{"compound": "In2Ga2Se3Te", "space_group": "R3m", "system": "Ga_i^0 defect, periodic cell with 32 atoms", "method": "PBE+D3", "computed largest energy gap near the Fermi level [eV]": 0.311, "computed energy gap between occupied and unoccupied states [eV]": 0.000}
{"compound": "Zr6NiTe2", "space_group": "P-62m", "method": "PET-OMat-S (machine-learned potential)", "volume [A^3/atom]": 21.4}
{"compound": "AgAlTe2 (silver aluminium telluride)", "space_group": "R-3m", "system": "Bi_Te defect, 1-in-14 replacement", "method": "r2SCAN", "near-Fermi-level density of states (DOS, window half-width ≈ 0.4 eV) [states/eV per atom]": 0.328}
{"compound": "BiInSe3", "space_group": "C2/m", "method": "optB88-vdW", "remark": "doubtful: it includes the strain energy of another functional's geometry", "heat of formation [eV per atom]": -0.43}
{"compound": "Ti2CN", "space_group": "P-3m1", "method": "r2SCAN", "near-Fermi-level density of states (DOS, window half-width ≈ 0.4 eV) [states/eV per atom]": 0.367}
{"compound": "Ge3Br2I4", "space_group": "P-3m1", "system": "V_I^0 defect (site 1 of 2), 36-atom cell, chemical potentials of the pure elements", "method": "LDA", "remark": "doubtful: it includes the strain energy of another functional's geometry", "ΔE_f [eV]": 2.93}
{"compound": "WMo2 (001)", "space_group": "Fmmm", "system": "film 13.4 angstroms in thickness", "method": "PBE", "E_vac − E_F [eV]": 4.50}
{"compound": "In2GaP2As", "space_group": "P3m1", "system": "Pb_In defect (site 4 of 4), 1-in-12 replacement", "method": "PET-OMat-S (machine-learned potential)", "substitutional energy [eV]": 1.28}
{"compound": "TiMoS4", "space_group": "P-6m2", "method": "PBE", "remark": "doubtful", "near-Fermi-level density of states (DOS, window half-width ≈ 0.4 eV) [states/eV per atom]": 0.205}
{"compound": "cubic STO", "system": "substitutional vanadium on the Ti site, 12.5% V-doped", "method": "optB86b-vdW+U", "total magnetization of the cell [μ_B]": 1, "largest atomic spin magnetic moment [μ_B]": 0.914}
{"compound": "CsRbTeBr6", "space_group": "F-43m", "method": "PBE", "heat of formation [eV per atom]": -1.18}
{"compound": "BiSbTe3", "space_group": "C2/m", "method": "HSE06", "computed band-gap energy [eV]": 0.34}
{"compound": "rock-salt titanium mononitride (001)", "system": "film 10.6 angstroms in thickness", "method": "PBEsol", "remark": "doubtful: it includes the strain energy of another functional's geometry", "specific surface energy [J m⁻²]": 1.55}
{"compound": "Cd6S3Te2Se", "space_group": "P31m", "method": "PBE", "B_0 [GPa]": 44}
{"compound": "Ti9WGe6", "space_group": "Amm2", "system": "neutral Ge vacancy (site 4 of 4), 32-atom cell, from the pure elements", "method": "PBE", "ΔE_f [eV]": 3.49}
{"compound": "BaSn5 (11-20)", "space_group": "P6/mmm", "system": "film 5.3 angstroms in thickness", "method": "LDA", "remark": "doubtful: it includes the strain energy of another functional's geometry", "specific surface energy [J m⁻²]": 0.52}
{"compound": "ordered Ga0.8Al0.2Sb (100)", "space_group": "Imm2", "system": "film 6.6 angstroms in thickness", "method": "PBE", "electron affinity χ [eV]": 4.52}
{"compound": "bcc iron (001)", "system": "film 12.7 angstroms in thickness", "measured": "Fe (δ, Im-3m): mean surface energy 2.08 J/m² (solid at melting point)", "method": "r2SCAN", "remark": "doubtful: it includes the strain energy of another functional's geometry", "specific surface energy [J m⁻²]": 2.34}
{"compound": "ZrMoN2 (11-20)", "space_group": "P-6m2", "system": "film 4.5 angstroms in thickness", "method": "PET-OMat-S (machine-learned potential)", "specific surface energy [J m⁻²]": 1.24}
{"compound": "ordered TaTe1.5S0.5", "system": "freestanding sheet", "method": "PBEsol", "near-Fermi-level density of states (DOS, window half-width ≈ 0.4 eV) [states/eV per atom]": 0.661}
{"compound": "dhcp cobalt (0001)", "space_group": "P63/mmc", "system": "film 6.0 angstroms in thickness", "measured": "Co (Fm-3m): mean surface energy 2.282 J/m² (high temperature, near melting point)", "method": "MEAM (force field)", "specific surface energy [J m⁻²]": 2.09}
{"compound": "Ti2Pt2GeSi", "space_group": "R3m", "system": "(11-20) surface, 10.4 Å film", "method": "r2SCAN", "electron affinity χ [eV]": 4.12}
{"compound": "Na2TaNbO6", "space_group": "R3", "method": "MACE-MPA-0 (machine-learned potential)", "volume [A^3/atom]": 12.4}
{"compound": "ordered MoS1.5Te0.5", "space_group": "P3m1", "method": "r2SCAN", "computed largest energy gap near the Fermi level [eV]": 0.355, "computed energy gap between occupied and unoccupied states [eV]": 0.355}
{"compound": "NiCdSn2", "space_group": "P-3m1", "system": "(10-10) surface, 11.0 Å film", "method": "PBEsol", "near-Fermi-level density of states (DOS, window half-width ≈ 0.2 eV) [states/eV per atom]": 0.450}
{"compound": "Si2CGe", "space_group": "P3m1", "system": "neutral Ge vacancy, 36-atom cell, from the pure elements", "method": "r²SCAN+D3(BJ)", "remark": "doubtful: it includes the strain energy of another functional's geometry", "ΔE_f [eV]": -0.86}
{"compound": "Hf2V2GeSi", "space_group": "P4mm", "method": "LDA", "near-Fermi-level density of states (DOS, window half-width ≈ 0.4 eV) [states/eV per atom]": 0.464}
{"compound": "W2MoSi6", "space_group": "C2/m", "method": "r2SCAN", "volume [A^3/atom]": 13.4}
{"compound": "TiPtGe", "space_group": "R3m", "system": "Pt_Ge^0 defect, biaxially strained by -0.5% in the (111) plane, supercell of 24 atoms, pure-element chemical potentials", "method": "SevenNet-0 (machine-learned potential)", "ΔE_f [eV]": 0.72}
{"compound": "rh-indium(III) oxide (0001)", "system": "film 4.8 angstroms in thickness", "measured": "bulk In2O3 (corundum type, R-3c): band gap 3.0 eV (approximate)", "method": "LDA", "computed band-gap energy [eV]": 1.32}
{"compound": "BVCGe", "space_group": "R3m", "system": "sheet, 1 layer", "method": "PBE+D3(BJ)", "energy of cleavage [J m⁻²]": 0.66}
{"compound": "SnSSe", "space_group": "I41md", "system": "Bi_Sn defect, 1-in-8 replacement", "method": "PET-OMAD-S (machine-learned potential)", "substitutional energy [eV]": 0.92}